Simulation summary

cubic diamond (carbon), substitutional tungsten (W_C), charge +1, spin 1/2, about D2d symmetry, nucleus: C with 4 C at 1.53 to 1.56 Å, 2.97 Å from the atom with the most spin, mean of 4 alike by HSE06 hybrid DFT → carbon-13 contact hyperfine coupling -1.57 MHz, dipolar part of the ¹³C hyperfine interaction, (A∥ − A_iso)/2 0.56 MHz, spin density integrated over the atom's Voronoi cell -0.001 electrons, Np↑ − Np↓ in the atom's PAW sphere -0.001 electrons
4H-silicon carbide [P6_3mc], cadmium dopant on a silicon site (Cd_Si), 4H polytype, charge -1, spin 1/2, on the hexagonal site of Si, about C1 symmetry, nucleus: C with 3 Si at 1.81 to 1.84 Å and 1 Cd at 2.15 Å, 3.5 Å from the atom with the most spin by r²SCAN on HSE06 geometries (remark: in a test radical the isotropic part was over 25% off the all-electron value) → carbon-13 contact hyperfine coupling 21.9 MHz, dipolar part of the ¹³C hyperfine interaction, (A∥ − A_iso)/2 16.1 MHz